DFT results

Cu(111) (clean surface), reaction [C8H18O3P]* + Ru(tmm)(CO)3 → [C8H18O3P]Ru(tmm)(CO)2* + CO (Ru(tmm)(CO)3 = tricarbonyl(trimethylenemethane)ruthenium) at a full inhibitor layer of octylphosphonic acid (bound by OctPO3H2 → PC8H18O3* + ½ H2; 5.4 per nm²), 1.48 nm² of surface per supercell by optB88-vdW//r²SCAN+rVV10 (remark: not checked against measurements; an inhibitor lifts off the surface, over an unknown barrier; from a constrained structure, not a true saddle) -> ETS − E(separated reactants) 6.20 eV, barrier height measured from the adsorbed state 6.65 eV
amorphous WO3 slab with a surface OH density of 4.1 per nm², modeling the native oxide on tungsten, reaction O-H* + Ru(EtCp)2 → O-Ru(EtCp)* + EtCpH (Ru(EtCp)2 = bis(ethylcyclopentadienyl)ruthenium) at a full inhibitor layer of 3-hexyne (bound by hexyne + H* → C6H11*; 2.7 per nm²), less one molecule per cell,, 1.46 nm² of surface per supercell by rev-vdW-DF2//r²SCAN+rVV10 (remark: not checked against measurements; from a constrained structure, not a true saddle; one patch of a glass that a learned potential made) -> ETS − E(separated reactants) 1.23 eV, barrier height measured from the adsorbed state 2.08 eV, change in transition-state energy on inhibition, inhibited minus uninhibited, most favourable site on each surface 1.23 eV
Ru(0001) (clean surface), reaction HfCp(NMe2)3 → Hf(C5H5)(NMe2)2* + NMe2* (HfCp(NMe2)3 = (cyclopentadienyl)tris(dimethylamido)hafnium) at a full inhibitor layer of 1-octanethiol (bound by OctSH → C8H17S* + ½ H2; 5.7 per nm²), less one molecule per cell,, 1.57 nm² of surface per supercell by r²SCAN+rVV10 (remark: not checked against measurements; from a constrained structure, not a true saddle; the inhibitors move aside, over an unknown barrier; the reference layer relaxed to a lower form) -> ETS − E(separated reactants) 5.20 eV, barrier height measured from the adsorbed state 5.80 eV, change in transition-state energy on inhibition, inhibited minus uninhibited, most favourable site on each surface 7.69 eV
bare Mo(110), reaction MoF6 → MoF4* + F* + F* at a full inhibitor layer of (dimethylamino)trimethylsilane (bound by SiMe3(NMe2) → SiC5H14N* + ½ H2; 2.0 per nm²), 1.54 nm² cell by r²SCAN+rVV10 (remark: not checked against measurements; other bonds change too; the inhibitors move aside, over an unknown barrier) -> ETS − E(separated reactants) -3.53 eV, ΔE_rxn (separated reactants → adsorbed products) -4.44 eV
amorphous SiO2 surface with an OH density of 4.1 nm⁻², reaction AlHMe2 → AlC2H6* + H* (AlHMe2 = hydridodimethylaluminium) at a full inhibitor layer of (dimethylamino)trimethylsilane (bound by SiMe3(NMe2) + H* → SiC3H9* + C2H7N; 2.8 per nm²), less one molecule per cell,, 1.45 nm² of surface per supercell by rev-vdW-DF2//r²SCAN+rVV10 (remark: not checked against measurements; one patch of a glass that a learned potential made; the slab has a lower form) -> ETS − E(separated reactants) -0.16 eV, barrier height measured from the adsorbed state 0.67 eV, change in transition-state energy on inhibition, inhibited minus uninhibited, most favourable site on each surface -0.12 eV, ΔE_rxn (separated reactants → adsorbed products) -1.25 eV
clean TiN(100) surface, reaction [C4H9S]* + TiI4 → I* + [C4H9S]TiI3 at a full inhibitor layer of butanethiol (bound by BuSH → C4H9S* + ½ H2; 5.6 per nm²), 1.78 nm² of surface per supercell by optB88-vdW//r²SCAN+rVV10 (remark: not checked against measurements; its electronic state is in doubt; the reference layer relaxed to a lower form; the top may be a constrained point on the way into the layer) -> ETS − E(separated reactants) 3.41 eV
amorphous HfO2 surface with an OH density of 6.7 nm⁻², reaction [C3H4F3S]* + Hf(NMe2)4 → NMe2* + [C3H4F3S]Hf(NMe2)3 (Hf(NMe2)4 = tetrakis(dimethylamido)hafnium) at a full inhibitor layer of CF3C2H4SH (bound by CF3C2H4SH + OH* → C3H4SF3* + H2O; 3.3 per nm²), 1.19 nm² of surface per supercell by optB88-vdW//r²SCAN+rVV10 (remark: not checked against measurements; from a constrained structure, not a true saddle; one patch of a glass that a learned potential made) -> ETS − E(separated reactants) 0.58 eV, barrier height measured from the adsorbed state 1.64 eV
W(110) (clean surface), reaction [C4H9S]* + MoO2Br2 → Br* + [C4H9S]MoO2Br* at a full inhibitor layer of butanethiol (bound by BuSH → C4H9S* + ½ H2; 6.1 per nm²), less one molecule per cell,, 1.48 nm² of surface per supercell by optB88-vdW//r²SCAN+rVV10 (remark: not checked against measurements; the reference layer relaxed to a lower form; the top may be a constrained point on the way into the layer) -> ETS − E(separated reactants) -0.40 eV